Computed values

formula & space group & system & theory & remark & result \\
\hline
SrCa8Pd6 & R-3 & - & SCAN+rVV10 & - & density of states within about 0.4 eV of the Fermi level 0.428 states/eV per atom \\
P$_{3}$Sc$_{7}$ & P6$_{3}$mc & Nb on the Sc site (site 1 of 3), 1 in 28 & WC & doubtful: it includes the strain energy of another functional's geometry & substitution energy 0.19 eV \\
(10$\bar{1}$0)-oriented Al$_{5}$NiSc$_{3}$ surface & P$\bar{6}$2m & 17.3 Å film & DFT-r2SCAN & - & density of states within about 0.2 eV of the Fermi level 0.551 states/eV per atom \\
LaSTe$_{2}$ & - & neutral Te vacancy in a sheet, 32-atom cell & DFT-r2SCAN & doubtful & work function 5.02 eV \\
(110)-oriented AgBSe$_{2}$ surface & I$\bar{4}$2d & 8.0 Å film & r2SCAN+D3(BJ)-ATM & - & ionization potential 5.61 eV \\
MoTa$_{2}$V$_{3}$ & R$\bar{3}$m & - & r2SCAN+D3(BJ) & - & density of states within about 0.4 eV of the Fermi level 0.657 states/eV per atom \\
AgInY$_{4}$ & P4/mmm & Pd on the Ag site, 1 in 4 & DFT-HSE06 & - & substitution energy -1.30 eV \\
Co$_{3}$HgZn$_{2}$Zr$_{3}$ & Amm2 & - & DFT (LDA) & - & density of states within about 0.4 eV of the Fermi level 0.823 states/eV per atom; largest spin moment on one atom 0.002 μB \\